DFT results

DFT-r2SCAN run on Pd3AuIn intermetallic (Cmcm), (100) surface plane, 4.6 Å thick layer (remark: doubtful) finished: density of states within about 0.2 eV of the Fermi level = 0.722 states/eV per atom
HISS run on ScHfRhCo intermetallic (F-43m), (110) surface plane, 6.7 Å thick layer (remark: doubtful) finished: density of states within about 0.2 eV of the Fermi level = 0.424 states/eV per atom
DFT-PBEsol run on YScCS (P63mc) finished: density of states within about 0.2 eV of the Fermi level = 0.064 states/eV per atom, shear modulus (Hill average) = 83.07 GPa, Young's modulus (Hill average) = 203.1 GPa, elastic constant C11 = 224.7 GPa, elastic constant C12 = 72.50 GPa, elastic constant C13 = 61.59 GPa
PBEsol+SOC run on MnFeNiGa intermetallic (F-43m) finished: density of states within about 0.2 eV of the Fermi level = 0.615 states/eV per atom, largest spin moment on one atom = 2.733 μB, largest orbital moment on one atom, in size = 0.021 μB
DFT-PBEsol run on HfZrMoZn intermetallic (P4mm), (110) surface plane, 11.9 Å thick layer finished: density of states within about 0.2 eV of the Fermi level = 1.000 states/eV per atom
DFT-r2SCAN run on TiV4Cr intermetallic (C2/m), (010) surface plane, 4.1 Å thick layer finished: density of states within about 0.2 eV of the Fermi level = 1.498 states/eV per atom
DFT-HSE06 run on iridium oxide (IrO3) (R-3c), (11-20) surface plane, 9.6 Å thick layer finished: density of states within about 0.2 eV of the Fermi level = 0.328 states/eV per atom
HSE06+D3(BJ) run on LaTe2S (Cmcm) finished: density of states within about 0.2 eV of the Fermi level = 0.142 states/eV per atom
DFT-HSE06 run on Y6SiTe3S2 (010) (C2/m), 12.2 Å thick layer finished: density of states within about 0.2 eV of the Fermi level = 0.425 states/eV per atom
HSEsol run on ZrCuAl intermetallic (P-62m) finished: density of states within about 0.2 eV of the Fermi level = 0.272 states/eV per atom
DFT-HSE06 run on Y3ScAg2 (P4/mmm), (101) surface, 17.0 Å film finished: density of states within about 0.2 eV of the Fermi level = 0.709 states/eV per atom
DFT-r2SCAN run on calcium lanthanum palladium arsenide (CaLaPd2As2) (P-3m1), (11-20) surface plane, 8.6 Å thick layer finished: density of states within about 0.2 eV of the Fermi level = 0.705 states/eV per atom